Computed values

SnSi$_5$ (Cmc2$_1$, #36) | SevenNet-l3i5 (machine-learned potential) | shear modulus (VRH average): 26.94 GPa | aggregate Young's modulus Y (VRH): 70.56 GPa | VRH Poisson's ratio: 0.310 | empirically predicted hardness H$_V$: 4.068 GPa | polycrystalline longitudinal sound velocity: 5.738 km s⁻¹ | transverse sound velocity v$_t$ of the polycrystalline aggregate: 3.013 km s⁻¹
MgCd$_2$O$_3$ (P3m1, #156) | DFT-PBE | shear modulus (VRH average): 23.99 GPa | aggregate Young's modulus Y (VRH): 66.40 GPa | elastic tensor component C$_{11}$: 129.9 GPa | elastic tensor component C$_{12}$: 70.35 GPa | elastic tensor component C$_{13}$: 72.63 GPa
diamond cubic Si | DFT-PBEsol | shear modulus (VRH average): 61.23 GPa | aggregate Young's modulus Y (VRH): 150.8 GPa | elastic tensor component C$_{11}$: 156.2 GPa | elastic tensor component C$_{12}$: 62.36 GPa | elastic tensor component C$_{44}$: 73.18 GPa [measured: shear modulus = 64.5 GPa, Young's modulus = 160 GPa (298 K), C11 = 167 GPa, C12 = 63.9 GPa (cubic, single crystal, 298 K), C44 = 79.2 GPa (diamond, single crystal)]
In3As2Sb (P3m1) | DFT-PBEsol (remark: doubtful: the k-mesh, or the interpolation on it, may be too coarse) | shear modulus (VRH average): 20.94 GPa | aggregate Young's modulus Y (VRH): 55.15 GPa | elastic tensor component C$_{11}$: 79.78 GPa | elastic tensor component C$_{12}$: 40.71 GPa | VRH Poisson's ratio: 0.317 | empirically predicted hardness H$_V$: 3.162 GPa
InGa5S6 (Cm) | PET-MAD-S 1.6+D3(BJ) (machine-learned potential) | shear modulus (VRH average): 21.12 GPa | aggregate Young's modulus Y (VRH): 53.34 GPa | VRH Poisson's ratio: 0.263
3R graphite (C), initial structure: R-3m, variant 1 | optB88-vdW | shear modulus (VRH average): 111.5 GPa | aggregate Young's modulus Y (VRH): 270.1 GPa | ΔE vs. the cubic diamond phase: 29.36 meV atom⁻¹ | VRH Poisson's ratio: 0.211 [measured: C (diamond, Fd-3m): shear modulus = 530 GPa, Young's modulus = 1000 GPa (type IIa), Poisson's ratio = 0.07 (298 K)]
PtAgCuAl (Pmmm, #47) | SevenNet-l3i5 (machine-learned potential) | shear modulus (VRH average): 39.99 GPa | aggregate Young's modulus Y (VRH): 110.4 GPa | VRH Poisson's ratio: 0.380 | polycrystalline longitudinal sound velocity: 4.319 km s⁻¹ | transverse sound velocity v$_t$ of the polycrystalline aggregate: 1.901 km s⁻¹ | elastic-constant Debye temperature T$_D$: 260.5 K
NaCl-type MgSe | PET-MAD-S 1.6 (machine-learned potential) | shear modulus (VRH average): 46.78 GPa | aggregate Young's modulus Y (VRH): 113.5 GPa | energy relative to wurtzite: 4.98 meV atom⁻¹ | VRH Poisson's ratio: 0.213 | polycrystalline longitudinal sound velocity: 5.543 km s⁻¹ | transverse sound velocity v$_t$ of the polycrystalline aggregate: 3.346 km s⁻¹
Fe$_2$CoPt (Pmmm, #47) | PET-OMat-S (machine-learned potential) (remark: doubtful: it relaxed to a cell whose proportions differ from the given one's by over 8%) | shear modulus (VRH average): 55.41 GPa | aggregate Young's modulus Y (VRH): 151.1 GPa | VRH Poisson's ratio: 0.363 | polycrystalline longitudinal sound velocity: 4.658 km s⁻¹ | transverse sound velocity v$_t$ of the polycrystalline aggregate: 2.157 km s⁻¹ | elastic-constant Debye temperature T$_D$: 309.6 K
HfZr$_2$Ta$_2$N$_5$ (R-3m, #166) | PET-MAD-S 1.6 (machine-learned potential) | shear modulus (VRH average): 110.8 GPa | aggregate Young's modulus Y (VRH): 288.2 GPa | elastic tensor component C$_{11}$: 381.5 GPa | elastic tensor component C$_{12}$: 151.5 GPa | elastic tensor component C$_{13}$: 189.7 GPa | elastic tensor component C$_{33}$: 340.8 GPa
W$_2$MoO$_9$ (Cmmm, #65) | DFT-PBEsol | shear modulus (VRH average): 113.1 GPa | aggregate Young's modulus Y (VRH): 280.5 GPa
Fe3CoPt3Ni5 (Pmm2) | EAM (force field) | shear modulus (VRH average): 54.97 GPa | aggregate Young's modulus Y (VRH): 150.0 GPa | VRH Poisson's ratio: 0.364 | polycrystalline longitudinal sound velocity: 4.436 km s⁻¹ | transverse sound velocity v$_t$ of the polycrystalline aggregate: 2.051 km s⁻¹ | elastic-constant Debye temperature T$_D$: 303.0 K